Simulation summary

Bi3SbSeTe5 in R3m, I substituting for Se, 1 in 4
functional: MACE-MPA-0+D3(BJ) (machine-learned potential)
ΔE_sub: -0.18 eV

HfIrCoAl in F-43m
functional: PBEsol
lowest optical phonon frequency at Γ (imaginary shown as negative): 168.0 1/cm

Sc2InN, (10-10) thin film, slab thickness of about 14 Å, surface indexed in the ordered cell
functional: LDA
DOS near EF (about ±0.2 eV): 0.692 states/eV per atom

orthorhombic BaSi2 in Pnma, Cu substituting for Si (site 2 of 3), 1 in 16
functional: HSE06
remark: doubtful: a missing or small moment may come from starting with too little spin, or none
calculated largest energy gap near the Fermi level: 0.419 eV
calculated HOMO-LUMO gap: 0.000 eV
total magnetic moment per cell: 0.000 μB
maximum atom-resolved spin moment: 0.000 μB
measured: undoped BaSi2 (Pnma): band gap 1.3 eV

Ni2In3 in P-3m1, Au substituting for Ni, 1 in 12
functional: HSE06
remark: doubtful: it includes the strain energy of another functional's geometry
ΔE_sub: 0.23 eV

In4NPAs2 in P-42m, Ge substituting for As, 1 in 8
functional: PBEsol
ΔE_sub: 1.10 eV

Y3PBi2 in P-3m1, No. 164, neutral phosphorus vacancy (V_P), 24 atoms/cell
functional: r2SCAN
DOS near EF (about ±0.4 eV): 0.275 states/eV per atom

TiCo in Pm-3m, No. 221, lithium incorporated on the cobalt sublattice (Li_Co), 1 of 16 replaced
functional: r2SCAN
remark: doubtful
total magnetic moment per cell: 12.04 μB

Mg5Rh4Pt in P4/mmm, No. 123, (110) slab, 4.4 Å thick film
functional: r2SCAN
E_vac − EF: 3.79 eV

ZrVSnSe6 in Cm, No. 8, free-standing 2D crystal, 1 layer thick
functional: r2SCAN+D3(BJ)
remark: doubtful
spin polarization around the Fermi energy: 62.47 %

D019 Fe3Ge, cobalt incorporated on the iron sublattice (Co_Fe), 1 of 18 replaced
functional: PBEsol
a: 5.046 Å
length of lattice vector c: 4.141 Å
⟨d⟩ from the doped site to its 12 NNs: 2.523 Å
volume change per atom: -0.256 %

Y3RuO7 in C2221, No. 20, cobalt incorporated on the ruthenium sublattice (Co_Ru), 1 of 4 replaced
functional: r2SCANh
remark: not the ground state
calculated HOMO-LUMO gap: 1.274 eV
total magnetic moment per cell: 11 μB
maximum atom-resolved spin moment: 1.854 μB

Ba2SrSeO6 in Fm-3m, No. 225, (110) slab, 8.8 Å thick film
functional: BLYP
ionization energy: 4.02 eV

Ru3Co2Ni2 in Cm, No. 8, (010) slab, 6.4 Å thick film
functional: HISS
calculated bandgap energy: 0.00 eV

chalcostibite CuSbS2, vanadium incorporated on the copper sublattice, 1 of 8 replaced
functional: r2SCAN
a: 6.157 Å
unit-cell edge length b: 3.792 Å
length of lattice vector c: 14.43 Å
⟨d⟩ from the doped site to its 4 NNs: 2.349 Å
volume change per atom: 0.244 %

In5GaSb6 in P1, No. 1, lead incorporated on the indium sublattice (Pb_In) (site 2 of 3), 1 of 15 replaced
functional: SevenNet-0 (machine-learned potential)
ΔE_sub: 0.41 eV

Hf2Zr2S5Te3 in Pm, No. 6
functional: r2SCAN+D3(BJ)-ATM
DOS near EF (about ±0.4 eV): 0.150 states/eV per atom

Au5Zn2Al2 in C2/m, No. 12, (001) slab, 10.4 Å thick film
functional: TM
remark: doubtful: it includes the strain energy of another functional's geometry
E_surf: 1.03 J/m2

Zr8C5N in Immm, No. 71
functional: MS1
remark: doubtful: it includes the strain energy of another functional's geometry
formation energy: -0.97 eV atom⁻¹

CoNi3Al2 in P4mm, neutral Co vacancy, 24-atom cell, from the pure elements
functional: MACE-MPA-0 (machine-learned potential)
formation energy E_f: 0.86 eV

Au3In4Sn2 in P-3m1, No. 164
functional: HSEsol
DOS near EF (about ±0.4 eV): 0.321 states/eV per atom

In4PAs2Sb in I-42m, (100) surface, 15.4 Å film
functional: r2SCAN
remark: doubtful
E_vac − EF: 4.57 eV

LaCrS3 in Pnma, No. 62
functional: HSEsol
net spin moment: 0.60 Bohr magnetons per atom

Ti4CuBi2 in I4/mcm, No. 140, (101) slab, 4.4 Å thick film
functional: PBEsol
DOS near EF (about ±0.2 eV): 1.533 states/eV per atom

Ti3SiC in Cmcm, Mo substituting for Ti (14-fold site), 1 in 18
functional: r2SCAN
DOS near EF (about ±0.4 eV): 0.527 states/eV per atom

Au2Ag6Sb, (010) thin film, thickness ≈ 13 Å, indices referred to the ordered cell, Cd substituted for the outermost Ag
functional: HSE06
E_vac − EF: 3.93 eV

KCrC4H4O10 in C2/m, No. 12
functional: PBEsol+DMFT
largest persistent d-electron local moment in the paramagnet: 2.950 μB
largest unscreened (instantaneous) d-shell local moment: 3.087 μB

tau-MnAl in P4/mmm, Nb substituting for Al, 12.5% Nb
functional: r2SCAN
DOS near EF (about ±0.4 eV): 0.552 states/eV per atom
spin polarization around the Fermi energy: -33.36 %
total magnetic moment per cell: 24.65 μB
maximum atom-resolved spin moment: 3.382 μB

V2Mn3Al in P4/mmm, No. 123
functional: SOGGA
remark: doubtful
net spin moment: 0.39 Bohr magnetons per atom

NbW2Mo in Fm-3m, (110) surface, 4.5 Å film
functional: HSEsol+SOC
calculated bandgap energy: 0.00 eV

Mg6Hg4SeSTe8 in Pm, No. 6
functional: LAK
remark: doubtful: it includes the strain energy of another functional's geometry
formation energy referenced to the R3m phases of Mg3Hg2STe4 and Mg3Hg2SeTe4: -1.093 meV/atom

Ti2Co2Al in P4/mbm, No. 127
functional: EAM (force field)
remark: doubtful: it relaxed to a cell whose proportions differ from the given one's by over 8%
cell volume per atom: 15.5 A^3/atom